First-principles data

PBE0 run on double perovskite LiLa₂RuO₆ finished: PBE0 band gap = 3.30 eV